Calculated properties

formula & case & method & remark & result \\
\hline
indium zinc oxide (amorphous, 2 In per 1 Zn) & Zn atom (bonded to 4 O; 2.42 Å from the defect) at interstitial H (charge +1; as a hydroxyl; nearest metals Zn at 2.4 Å, In at 2.6 Å, Zn at 2.8 Å, In at 2.9 Å and In at 2.9 Å) & r2SCAN & such values missed their lab check; a learned potential made the glass & quadrupole coupling C_Q of ⁶⁷Zn 21.6 MHz; field-gradient asymmetry η 0.59 \\
gallium zinc oxide (amorphous, 2 Ga per 1 Zn) & Zn atom (bonded to 4 O; 3.78 Å from the defect) at interstitial H (charge -1; as H on metal; nearest metals Ga at 1.6 Å, Ga at 3.3 Å, Ga at 3.4 Å, Ga at 3.5 Å and Ga at 3.5 Å) & LAK on r²SCAN geometries & such values missed their lab check; a learned potential made the glass; usually not the lowest form at this charge & quadrupole coupling C_Q of ⁶⁷Zn 31.8 MHz \\
gallium zinc oxide (amorphous, 1 Ga per 2 Zn) & Zn atom (with a share of the trapped electrons; neighbours O at 1.98, 2.10 and 2.16 Å; nearest metal Zn at 2.37 Å; 3.68 Å from the defect) at interstitial H (charge -1; as a hydroxyl; nearest metals Ga at 2.3 Å, Zn at 2.4 Å, Ga at 2.6 Å, Ga at 2.7 Å and Zn at 2.8 Å) & LAK on r²SCAN geometries & such values missed their lab check; a learned potential made the glass; it may ionize in a larger cell; metals trap two of the electrons, and in HSE06 such forms are almost never as stable as charge +1 & quadrupole coupling C_Q of ⁶⁷Zn -21.7 MHz; field-gradient asymmetry η 0.63 \\
indium zinc oxide (amorphous, 1 In per 5 Zn) & Zn atom (bonded to 4 O at 1.91 to 2.05 Å) (the higher in coupling of 2 such), sample 4, generated by quenching, no defect introduced & r²SCAN with semicore states & such values missed their lab check; a learned potential made the glass & quadrupole coupling C_Q of ⁶⁷Zn 23.6 MHz \\
indium zinc oxide (amorphous, 1 In per 2 Zn) & Zn atom (bonded to 3 O and 1 H; to 4 O without the defect; 1.94 Å from the defect) at an O vacancy holding two H (charge +2; as one H on metal and a hydroxyl; the missing O was bonded to 1 In and 3 Zn; nearest metals Zn at 1.9 Å, Zn at 2.0 Å, In at 2.2 Å, Zn at 2.2 Å and Zn at 2.8 Å) & LAK on r²SCAN geometries & such values missed their lab check; a learned potential made the glass & quadrupole coupling C_Q of ⁶⁷Zn 37.0 MHz \\
gallium zinc oxide (amorphous, 1 Ga per 5 Zn) & Zn atom (with a share of the trapped electrons; neighbours O at 2.03, 2.08 and 2.10 Å; nearest metal Zn at 2.44 Å; 1.54 Å from the defect) at an O vacancy (charge 0; the missing O was bonded to 4 Zn; nearest metals Zn at 1.5 Å, Zn at 1.7 Å, Zn at 2.4 Å, Zn at 2.9 Å and Zn at 3.0 Å) & HSE06 on r²SCAN geometries & such values missed their lab check; a learned potential made the glass; includes a lasting rearrangement of the glass & quadrupole coupling C_Q of ⁶⁷Zn -10.7 MHz; field-gradient asymmetry η 0.57 \\
amorphous In-Ga-Zn-O (In:Ga:Zn = 3:1:2) & Zn atom (bonded to 5 O; 3.56 Å from the defect) at interstitial H (charge +1; as a hydroxyl; nearest metals In at 2.4 Å, In at 2.4 Å, Ga at 2.4 Å, Zn at 2.6 Å and Zn at 3.2 Å) & HSE06 on r²SCAN geometries & such values missed their lab check; a learned potential made the glass; the sign means little, as η is near 1 & quadrupole coupling C_Q of ⁶⁷Zn -12.7 MHz \\
gallium zinc oxide (amorphous, 1 Ga per 1 Zn) & Zn atom (bonded to 4 O; 3.70 Å from the defect) at an O vacancy holding two H (charge +2; as one H on metal and a hydroxyl; the missing O was bonded to 2 Ga and 1 Zn; nearest metals Ga at 1.5 Å, Zn at 2.4 Å, Ga at 2.5 Å, Zn at 3.1 Å and Zn at 3.3 Å) & LAK on r²SCAN geometries & such values missed their lab check; a learned potential made the glass; the sign means little, as η is near 1 & quadrupole coupling C_Q of ⁶⁷Zn 19.8 MHz \\
amorphous In-Ga-Zn-O (In:Ga:Zn = 1:3:2) & Zn atom (bonded to 4 O; 3.26 Å from the defect) at an O vacancy holding one H (charge -1; as H on metal; the missing O was bonded to 2 Ga and 2 Zn; nearest metals Ga at 1.8 Å, Zn at 2.2 Å, Ga at 2.4 Å, Zn at 3.3 Å and Ga at 3.6 Å) & r2SCAN & such values missed their lab check; a learned potential made the glass; metals trap two of the electrons, and in HSE06 such forms are almost never as stable as charge +1 & quadrupole coupling C_Q of ⁶⁷Zn 11.6 MHz; field-gradient asymmetry η 0.56 \\
indium zinc oxide (amorphous, 1 In per 3 Zn) & Zn atom (bonded to 4 O at 1.91 to 2.03 Å), sample 7, generated by quenching, no defect introduced & r²SCAN with semicore states & such values missed their lab check; a learned potential made the glass & quadrupole coupling C_Q of ⁶⁷Zn -15.4 MHz \\
amorphous In-Zn oxide (In:Zn = 1:1) & Zn atom (bonded to 4 O at 1.85 to 2.05 Å), defect-free, quenched sample 6 & LAK on r²SCAN geometries & such values missed their lab check; a learned potential made the glass & quadrupole coupling C_Q of ⁶⁷Zn -26.5 MHz \\
amorphous In-Ga-Zn-O (In:Ga:Zn = 1:3:6) & Zn atom (bonded to 3 O and 1 H; to 3 O without the defect; 1.70 Å from the defect) at interstitial H (charge -1; as H on metal; nearest metals Zn at 1.6 Å, Zn at 1.7 Å, Zn at 2.9 Å, Zn at 3.1 Å and Zn at 3.2 Å) & LAK on r²SCAN geometries & such values missed their lab check; a learned potential made the glass; usually not the lowest form at this charge; includes a lasting rearrangement of the glass & quadrupole coupling C_Q of ⁶⁷Zn -19.9 MHz \\
amorphous In-Ga-Zn-O (In:Ga:Zn = 3:1:1) & Zn atom (bonded to 4 O; 3.41 Å from the defect) at interstitial H (charge -1; as a hydroxyl; nearest metals Ga at 2.6 Å, Ga at 2.7 Å, In at 2.7 Å, In at 2.8 Å and In at 3.2 Å) & LAK on r²SCAN geometries & such values missed their lab check; a learned potential made the glass; metals trap two of the electrons, and in HSE06 such forms are almost never as stable as charge +1 & quadrupole coupling C_Q of ⁶⁷Zn 39.8 MHz \\
amorphous In-Ga-Zn-O (In:Ga:Zn = 1:1:2) & Zn atom (bonded to 4 O; 3.43 Å from the defect) at an O vacancy (charge 0; the missing O was bonded to 2 In and 2 Zn; nearest metals Zn at 1.6 Å, In at 1.9 Å, In at 2.4 Å, Zn at 2.6 Å and Ga at 3.3 Å) & HSE06 on r²SCAN geometries & such values missed their lab check; a learned potential made the glass & quadrupole coupling C_Q of ⁶⁷Zn -24.9 MHz \\
amorphous In-Ga-Zn-O (In:Ga:Zn = 2:1:3) & Zn atom (bonded to 4 O; 3.55 Å from the defect) at an O vacancy (charge +2; the missing O was bonded to 2 Ga and 2 Zn; nearest metals Ga at 1.9 Å, Zn at 2.4 Å, Ga at 2.4 Å, Zn at 2.5 Å and Zn at 3.6 Å) & LAK on r²SCAN geometries & such values missed their lab check; a learned potential made the glass; includes a lasting rearrangement of the glass; the sign means little, as η is near 1 & quadrupole coupling C_Q of ⁶⁷Zn 23.8 MHz \\
amorphous In-Ga-Zn oxide (In:Ga:Zn = 2:3:1) & Zn atom (bonded to 4 O; 2.68 Å from the defect) at interstitial H (charge -1; as H on metal; nearest metals In at 1.7 Å, Zn at 2.7 Å, Zn at 2.9 Å, Ga at 3.3 Å and Ga at 3.8 Å) & HSE06 on r²SCAN geometries & such values missed their lab check; a learned potential made the glass; usually not the lowest form at this charge; includes a lasting rearrangement of the glass & quadrupole coupling C_Q of ⁶⁷Zn -17.4 MHz \\